DFT results

compound & system & theory & remark & E − E$_{polar}$ [meV per 8-atom cell] \\
\hline
TaOBrI monolayer adopting the NbOI$_{2}$ structure, bridging Br and I alternating, metals dimerized across Br & nonpolar reference, fully relaxed & LDA & not checked against measurements; it has no polar well & 0.0 \\
an NbOI2-type monolayer of TiOI2 & in a form with the cell's two metals shifted opposite ways, on its own relaxed lattice & LDA & not checked against measurements; rough, as the gap is nearly or fully closed; the gap closes away from the polar form, so it's sensitive to the k-mesh & 1.03 \\
ML NbOCl$_{2}$ (structure type: NbOI$_{2}$) & at -2% strain along the metal-oxygen chain axis with the other axis held, in a form with no polar shift, on the polar form's lattice & r2SCAN & not checked against measurements & 0.7 \\
ML NbOI$_{2}$ (NbOI$_{2}$ structure) & -1% in-plane biaxial strain, no polar off-centering, same unit cell as the polar structure & r2SCAN & not checked against measurements & 9.98 \\
ML TiOBr$_{2}$ (structure type: NbOI$_{2}$) & in a form with the cell's two metals shifted opposite ways, on the polar form's lattice & r2SCAN & not checked against measurements & 2.13 \\
TaOClI monolayer adopting the NbOI$_{2}$ structure, bridging Cl and I alternating, metals dimerized across Cl & in a form with the metals paired across the other halogen, from a polar start, on its own relaxed lattice & r2SCAN+rVV10 & not checked against measurements; it has no polar well & 1.25 \\